Calculated properties

With rVV10, we obtain for CdI2-type iron dibromide (spins 120° spiral) a N(E) within ~0.4 eV of E$_F$ of 0.970 states/eV per atom, a maximum spin magnetic moment on a single atom of 3.404 μB and an energy referenced to the calculation started from parallel spins of 71.79 meV per Fe atom. As measured, FeBr2 (CdI2 type, P-3m1) has an ordered moment of 4.4 μB (for Fe, extrapolated to 0 K). With DFT-PBEsol, we obtain for tetragonal Co$_2$PtNi$_2$Al$_5$ (P4mm) (P4mm order with 9% unlike pairs) a N(E) within ~0.4 eV of E$_F$ of 0.477 states/eV per atom. With DFT-r2SCAN, we obtain for orthorhombic Ti$_3$VO$_8$ (C222) (-2.25% biaxial strain in the (100) plane, other dimensions held) (remark: doubtful: the cells may be in different spin or electronic states, so their differences needn't come from the stated change) a N(E) within ~0.4 eV of E$_F$ of 0.231 states/eV per atom, a spin polarization ratio near the Fermi energy of 97.99 %, a maximum spin magnetic moment on a single atom of 0.929 μB and an energy relative to the unstrained structure of 22.34 meV atom⁻¹. With DFT-HSE06, we obtain for orthorhombic LuScNb$_2$Si$_2$ (Ima2) a N(E) within ~0.4 eV of E$_F$ of 0.593 states/eV per atom. With GFN1-xTB (tight binding), we obtain for rhombohedral Ge$_3$Si$_6$C$_5$ (R3m) (at 3 GPa) (remark: doubtful: it relaxed to a cell whose proportions differ from the given one's by over 8%) a N(E) within ~0.4 eV of E$_F$ of 0.296 states/eV per atom. Calculations on trigonal In$_2$Al$_6$N$_5$As$_3$ (P3m1) with DFT-PBEsol yield a N(E) within ~0.4 eV of E$_F$ of 0.171 states/eV per atom. With DFT-r2SCAN, we obtain for tetragonal Hf$_4$CP (I4$_1$md) a N(E) within ~0.4 eV of E$_F$ of 0.423 states/eV per atom. With DFT-r2SCAN, we obtain for NiPtGe4 (P21212) a N(E) within ~0.4 eV of E$_F$ of 0.362 states/eV per atom. Calculations on tetragonal VAu$_6$Zn (P4/mmm) with rMS-RPBEl yield a N(E) within ~0.4 eV of E$_F$ of 0.577 states/eV per atom and a maximum spin magnetic moment on a single atom of 2.501 μB. With DFT-r2SCAN, we obtain for rhombohedral B$_7$N$_5$P$_2$ (R3m) (+1.5% biaxial strain in the (11-20) plane) a N(E) within ~0.4 eV of E$_F$ of 0.050 states/eV per atom, an energy relative to the unstrained structure of 6.778 meV atom⁻¹ and a mean in-plane stress (negative in compression) of 10.12 GPa. With DFT-PBEsol, we obtain for orthorhombic W$_2$CoIr (Pmma) (-2.25% biaxial strain in the (010) plane) a N(E) within ~0.4 eV of E$_F$ of 0.750 states/eV per atom, an energy relative to the unstrained structure of 29.78 meV atom⁻¹ and a mean in-plane stress (negative in compression) of -15.38 GPa. Calculations on orthorhombic Fe$_3$PtPdNi$_7$ (Pmmm) with rMGGAC yield a N(E) within ~0.4 eV of E$_F$ of 0.658 states/eV per atom, a spin polarization ratio near the Fermi energy of -54.11 % and a maximum spin magnetic moment on a single atom of 3.328 μB. With r²SCAN+D3(BJ), we obtain for ReTa3S6Se2 (Imm2, No. 44) (+3% biaxial strain in the (010) plane, other dimensions held) a N(E) within ~0.4 eV of E$_F$ of 0.382 states/eV per atom, an energy relative to the unstrained structure of 27.77 meV atom⁻¹ and a mean in-plane stress (negative in compression) of 7.150 GPa. Calculations on TaW3S7Te (P3m1) with DFT (LDA) yield a N(E) within ~0.4 eV of E$_F$ of 0.208 states/eV per atom. Calculations on Hf4InC3 (P63/mmc) with DFT-PBEsol yield a N(E) within ~0.4 eV of E$_F$ of 0.214 states/eV per atom. Calculations on monoclinic TaNiPt (C2/m) with MS2 (remark: doubtful: the average over energy may be far from the value at the Fermi level itself, and can even change the other way) yield a N(E) within ~0.4 eV of E$_F$ of 0.457 states/eV per atom. Calculations on monoclinic Cu$_2$Sn$_2$Te$_3$ (P2$_1$/c) with HSE12 yield a N(E) within ~0.4 eV of E$_F$ of 0.122 states/eV per atom. With DFT-r2SCAN, we obtain for orthorhombic GeNiSi (Pnma) (on the lattice of GeRuSi) a N(E) within ~0.4 eV of E$_F$ of 0.392 states/eV per atom. With rev-vdW-DF2, we obtain for trigonal ordered HfS$_{1.2}$Te$_{0.8}$ (P3m1) (+1.5% biaxial strain in the (0001) plane) a N(E) within ~0.4 eV of E$_F$ of 0.266 states/eV per atom, an energy relative to the unstrained structure of 3.644 meV atom⁻¹ and a mean in-plane stress (negative in compression) of 1.730 GPa. Calculations on orthorhombic plumbic oxide (Pnma) with DFT-PBEsol yield a N(E) within ~0.4 eV of E$_F$ of 0.578 states/eV per atom. Calculations on tetragonal Zr$_4$NiGa (P4/mcc) with WC yield a N(E) within ~0.4 eV of E$_F$ of 1.274 states/eV per atom. Calculations on In2Au4BiSb (Amm2) (+1.6% uniaxial strain along [010], other dimensions held) with DFT-PBEsol yield a N(E) within ~0.4 eV of E$_F$ of 0.388 states/eV per atom and an axial stress under uniaxial loading (tensile positive) of 1.566 GPa. With BLYP, we obtain for orthorhombic HfPdPb (Pnma) a N(E) within ~0.4 eV of E$_F$ of 0.553 states/eV per atom. With rev-vdW-DF2+SOC, we obtain for orthorhombic Ru$_3$PtNi$_2$ (Pmma) a N(E) within ~0.4 eV of E$_F$ of 1.434 states/eV per atom. With BEEF-vdW, we obtain for rhombohedral WCo$_3$ (R-3m) a N(E) within ~0.4 eV of E$_F$ of 0.816 states/eV per atom, a spin polarization ratio near the Fermi energy of -9.70 % and a maximum spin magnetic moment on a single atom of 0.442 μB. With DFT-r2SCAN, we obtain for Sn7Pb7Si2 (P3m1) a N(E) within ~0.4 eV of E$_F$ of 0.200 states/eV per atom. Calculations on 4Hb-tantalum(IV) selenide (P6$_3$/mmc) (-2.4% uniaxial strain along [11-20]) with rev-vdW-DF2 yield a N(E) within ~0.4 eV of E$_F$ of 0.542 states/eV per atom, an energy relative to the unstrained structure of 5.361 meV atom⁻¹ and an axial stress under uniaxial loading (tensile positive) of -3.498 GPa. Calculations on tetragonal Fe$_7$Pd$_9$ (I4/mmm) (+1% biaxial strain in the (110) plane) with DFT-r2SCAN (remark: not the ground state) yield a N(E) within ~0.4 eV of E$_F$ of 0.946 states/eV per atom, a spin polarization ratio near the Fermi energy of -17.42 %, a maximum spin magnetic moment on a single atom of 3.442 μB, an energy relative to the unstrained structure of 2.193 meV atom⁻¹ and a mean in-plane stress (negative in compression) of 2.517 GPa. Calculations on tetragonal Y$_6$In$_3$O$_2$ (I4/mmm) with DFT-HSE06 yield a N(E) within ~0.4 eV of E$_F$ of 0.385 states/eV per atom, a Voigt–Reuss–Hill shear modulus of 32.47 GPa, a Hill Young's modulus E$_H$ of 84.11 GPa, an elastic stiffness constant C$_{11}$ of 104.2 GPa, an elastic stiffness constant C$_{12}$ of 58.08 GPa and an elastic stiffness constant C$_{13}$ of 47.40 GPa. Calculations on rhombohedral VCoNi$_2$Si$_8$ (R-3m) (at 6 GPa) with r²SCAN+SOC yield a N(E) within ~0.4 eV of E$_F$ of 0.307 states/eV per atom. Calculations on magnetite (ferrosoferric oxide) (-1% uniaxial strain along [110]) with MS-PBEl yield a N(E) within ~0.4 eV of E$_F$ of 0.313 states/eV per atom, a spin polarization ratio near the Fermi energy of -87.01 % and a maximum spin magnetic moment on a single atom of 3.767 μB. In the lab, unstrained Fe3O4 (Fd-3m) shows an ordered moment of 3.82 μB (for Fe, A site, polarized neutron diffraction). Calculations on monoclinic Ca$_4$FeNi$_2$C$_5$ (C2/m) (+3% biaxial strain in the (001) plane) with DFT (LDA) (remark: not the ground state) yield a N(E) within ~0.4 eV of E$_F$ of 0.442 states/eV per atom, a spin polarization ratio near the Fermi energy of -51.32 % and a maximum spin magnetic moment on a single atom of 2.226 μB.